* Pd2SnGe (Pmn21): r2SCAN CIELAB lightness L* 82, redness (a*) 0.00, b* value 1, chroma in the CIE L*a*b* colour space 1
* orthorhombic Co2Fe3Ni3 (Immm): r2SCAN CIELAB lightness L* 83, redness (a*) -1, b* value 3, chroma in the CIE L*a*b* colour space 3
* triclinic Ir5Ni2Ru2 (P-1): r2SCAN CIELAB lightness L* 90, redness (a*) 1, b* value 2, chroma in the CIE L*a*b* colour space 2
* tetragonal Au4Ba2Ga3Zn (P-4m2): r2SCAN CIELAB lightness L* 85, redness (a*) 0.00, b* value 1, chroma in the CIE L*a*b* colour space 1
* orthorhombic CuSc2Se (Cmcm): r2SCAN CIELAB lightness L* 66, redness (a*) 8, b* value 6, chroma in the CIE L*a*b* colour space 10
* hexagonal CuTeTl (P-6m2): r2SCAN+rVV10 CIELAB lightness L* 71, redness (a*) -1, b* value -10, chroma in the CIE L*a*b* colour space 10
* K3CeSn2Se6 (C2/m): r2SCAN+rVV10 CIELAB lightness L* 56, redness (a*) 6, b* value -7, chroma in the CIE L*a*b* colour space 9
* tetragonal Co4GaV3 (P4/mmm): r2SCAN CIELAB lightness L* 81, redness (a*) 1, b* value 1, chroma in the CIE L*a*b* colour space 1
* tetragonal Co2MgZr (P4/mmm): r2SCAN CIELAB lightness L* 79, redness (a*) -2, b* value 5, chroma in the CIE L*a*b* colour space 5
* Ca2Ir7Al12 (P-6): r2SCAN CIELAB lightness L* 75, redness (a*) 0.00, b* value 7, chroma in the CIE L*a*b* colour space 7
* cubic Ce6Mg23Sn (Fm-3m): r2SCAN CIELAB lightness L* 82, redness (a*) -1, b* value 0.00, chroma in the CIE L*a*b* colour space 1
* orthorhombic Ba6Cd2In (Fmmm): r2SCAN CIELAB lightness L* 78, redness (a*) 2, b* value 12, chroma in the CIE L*a*b* colour space 12
* orthorhombic LaMg4Zn2 (Cmmm): r2SCAN CIELAB lightness L* 85, redness (a*) -1, b* value 2, chroma in the CIE L*a*b* colour space 2
* MgCu2-type Al2Tm: r2SCAN CIELAB lightness L* 85, redness (a*) -3, b* value 3, chroma in the CIE L*a*b* colour space 5
* orthorhombic HfRh3Sc2 (Cmmm): r2SCAN CIELAB lightness L* 69, redness (a*) 8, b* value 11, chroma in the CIE L*a*b* colour space 13
* tetragonal AsLa5Sb4 (I4/mmm): r2SCAN+rVV10 CIELAB lightness L* 66, redness (a*) -1, b* value -2, chroma in the CIE L*a*b* colour space 2